Simulation summary

Within DFT-PBEsol, the (11-20) surface of SrAgBi (space group R-3m) (10.0 Å film) is found to have a specific surface energy of 0.62 J m-2.

Within DFT-r2SCAN, the Mg$_2$YCu$_2$Ge$_2$ (11-20) surface (space group No. 166) (film thickness 10.5 Å) is found to have a specific surface energy of 1.16 J m-2.

the Al$_2$O$_3$ (010) surface (space group No. 15) (film thickness 5.7 Å) was studied in DFT (LDA), where its specific surface energy equals 1.87 J m-2. In the lab, Al2O3 (phase not stated) shows a mean surface energy of 0.9 J/m².

the Mo$_3$Ru$_2$Ni (11-20) surface (space group No. 187) (film thickness 4.1 Å) was studied in r²SCAN+rVV10, where its specific surface energy equals 3.01 J m-2.

The (100) surface of Fe5Co3 (space group I4/mmm) (4.0 Å film) was studied in PBEsol+SOC (remark: doubtful: it includes the strain energy of another functional's geometry), where its specific surface energy equals 2.67 J m-2.

the MgAg$_2$Cu (110) surface (space group No. 225) (film thickness 11.1 Å) was studied in SOGGA (remark: doubtful: it includes the strain energy of another functional's geometry), where its specific surface energy equals 1.20 J m-2.

The (10-10) surface of Zn3SeTe2 (space group P63mc) (3.6 Å film) was studied in PET-OMat-S (machine-learned potential), where its specific surface energy equals 0.18 J m-2.

the Ag$_2$PbBr$_4$ (110) surface (space group No. 12) (film thickness 12.7 Å) was studied in HISS (remark: doubtful: it includes the strain energy of another functional's geometry), where its specific surface energy equals 0.18 J m-2.

The (010) surface of In2ZrF6 (space group C2/m) (7.7 Å film) was studied in DFT-HSE06, where its specific surface energy equals 0.09 J m-2.

the AgCu$_6$ (010) surface (space group No. 71) (film thickness 7.0 Å) was studied in vdW-DF-cx (remark: doubtful: it includes the strain energy of another functional's geometry), where its specific surface energy equals 2.05 J m-2.

Within DFT-PBEsol, the (110) surface of Au5Ag4Al (space group P4/mmm) (6.2 Å film) is found to have a specific surface energy of 1.14 J m-2.

Within HISS, the GdPd$_2$Si (100) surface (space group No. 62) (film thickness 11.0 Å) (remark: doubtful: it includes the strain energy of another functional's geometry) is found to have a specific surface energy of 1.68 J m-2.

the RuRh$_4$ (001) surface (space group No. 87) (film thickness 7.5 Å) was studied in SevenNet-0 (machine-learned potential), where its specific surface energy equals 1.93 J m-2.

the Nb$_5$Pd$_4$Au (110) surface (space group No. 123) (film thickness 5.9 Å) was studied in DFT-HSE06 (remark: doubtful: it includes the strain energy of another functional's geometry), where its specific surface energy equals 2.17 J m-2.

the VNiGe (010) surface (space group No. 11) (film thickness 10.1 Å) was studied in DFT-PBEsol, where its specific surface energy equals 2.19 J m-2.

the TaNb$_6$Mo$_2$ (100) surface (space group No. 12) (film thickness 14.6 Å) was studied in SevenNet-0 (machine-learned potential), where its specific surface energy equals 2.72 J m-2.

The (101) surface of MnRh5In4 (space group P4/mmm) (12.4 Å film) was studied in DFT-PBEsol, where its specific surface energy equals 2.11 J m-2.

Within MACE-MPA-0 (machine-learned potential), the (100) surface of HfMoGe (space group Pnma) (10.4 Å film) is found to have a specific surface energy of 2.49 J m-2.

the ordered Ga$_{0.8}$Al$_{0.2}$P$_{0.6}$Sb$_{0.4}$ (010) surface (space group No. 8) (film thickness 6.1 Å) was studied in r²SCAN+SOC (remark: doubtful: it includes the strain energy of another functional's geometry), where its specific surface energy equals 0.75 J m-2.

the ordered Hg$_{0.6}$Zn$_{0.4}$Te (11-20) surface (space group No. 160) (film thickness 9.0 Å) was studied in SevenNet-0+D3(BJ) (machine-learned potential), where its specific surface energy equals 0.28 J m-2.

Within DFT-HSE06, the BaIrNiSi$_2$ (100) surface (space group No. 119) (film thickness 8.0 Å) (remark: doubtful: it includes the strain energy of another functional's geometry) is found to have a specific surface energy of 1.10 J m-2.

Within PET-OMat-S (machine-learned potential), the Ti$_7$Nb$_3$ (100) surface (space group No. 12) (film thickness 13.0 Å) is found to have a specific surface energy of 1.84 J m-2.

Within r²SCAN+rVV10, the CsHO (100) surface (space group No. 62) (film thickness 8.8 Å) is found to have a specific surface energy of 0.35 J m-2.

the Pt$_7$Sn$_3$ (110) surface (space group No. 12) (film thickness 7.6 Å) was studied in rMS-RPBEl (remark: doubtful: it includes the strain energy of another functional's geometry), where its specific surface energy equals 1.42 J m-2.